- hexagonal PdLa₂As₂ in #194: r²SCAN calculated energy gap 0.00 eV
- tetragonal AlPu₃ in #99, +3.6% (001) biaxial strain, out-of-plane dimension fixed: PBEsol (remark: doubtful) strain energy per atom 31.16 meV/atom
- tetragonal Pb₃SeTe₂ in #139: r²SCAN calculated minimum direct energy gap 0.735 eV
- hexagonal GaB₂As₃ in #186: PET-OMat-S (machine-learned potential) mean atomic volume 16.9 Å^3/atom
- HfSTe in Aem2, +6.75% shear strain between [001] and [010]: HSE06+D3(BJ) calculated energy gap 0.00 eV
- monoclinic C₇H₁₁NO₄ in #4, 4 GPa: HSE06+D3(BJ) calculated minimum direct energy gap 6.161 eV, hole effective mass mh* harmonically averaged over directions 2.444 m₀
- monoclinic RuTeSe in #10: LAK (remark: doubtful: it includes the strain energy of another functional's geometry) ΔEf -0.33 eV atom⁻¹
- tetragonal Ag₃AuY₂ in #99: PBEsol bulk modulus B0 94 GPa
- tetragonal Cu₃Au₄ in #139: PBEsol wavenumber of the lowest-lying optical phonon at the Brillouin zone centre (negative if imaginary) 51.18 cm⁻¹
- rhombohedral InAlMgGeO₆ in #146: r2SCAN+rVV10 electron band mass 0.31 m₀
- tetragonal NiAg₈ in #139, ε_biax = -1.5% in the (001) plane: HSE12 mean density of states in a window of roughly ±0.2 eV centred on EF 0.236 states/eV per atom, strain energy per atom 1.601 meV/atom, mean in-plane stress (negative in compression) -0.551 GPa
- ZnPb4S2Se3 in I-4m2: r²SCAN mass per unit volume 5.898 g cm⁻³, average nearest-neighbor distance 2.768 Å, lattice parameter a 4.393 Å, cell length c 34.86 Å, average Pb-site bond length (4 nearest neighbors) 2.916 Å
- orthorhombic Cu₃Ni₂ in #71: PBEsol distance from Ni to its farthest first-shell neighbor 2.508 Å
- cubic chromium monocarbide in #225, ε_biax = -2% in the (001) plane: AM05 mean density of states in a window of roughly ±0.2 eV centred on EF 0.981 states/eV per atom, average Fermi velocity 3.353 10⁵ m/s, strain energy per atom 14.32 meV/atom, mean in-plane stress (negative in compression) -16.95 GPa
- orthorhombic carbon ditelluride in #60, ε_biax = +2.4% in the (001) plane: HSE06+D3 (remark: doubtful) hole effective mass mh* harmonically averaged over directions 0.569 m₀
- hexagonal InB₂N₃ in #176, 3 GPa: HSE06 electron band mass 0.28 m₀
- rhombohedral Nb₃ZrO₆ in #148: r²SCAN mean atomic volume 14.1 Å^3/atom
- tetragonal In₂ZnGeO₆ in #123: r²SCAN lattice parameter a 3.747 Å, cell length c 7.757 Å, mass per unit volume 7.068 g cm⁻³, average nearest-neighbor distance 2.000 Å
- tetragonal Sn₂Ga₄FeSc₂ in #139, +1.5% (001) biaxial strain, out-of-plane dimension fixed: OFR2 (remark: doubtful) mean density of states in a window of roughly ±0.2 eV centred on EF 0.261 states/eV per atom
- Y4InS3 in I4/mmm: WC (remark: doubtful: it includes the strain energy of another functional's geometry) ΔEf -1.68 eV atom⁻¹
- scrutinyite-type tin dioxide, ε_biax = -4.5% in the (100) plane: r²SCAN distance from Sn to its farthest first-shell neighbor 2.108 Å, lattice strain Δd/d0 of the (100) planes 5.094 %
- tetragonal FeMg₆S₆O₂ in #139: HSE03 highest spin moment of any atom 2.250 μB
- tetragonal magnesium zirconate in #99: HSE06 calculated minimum direct energy gap 4.208 eV
- Mg3Ga2P4 in C2/c, at 6 GPa: PET-MAD-S 1.6 (machine-learned potential) mean atomic volume 18.3 Å^3/atom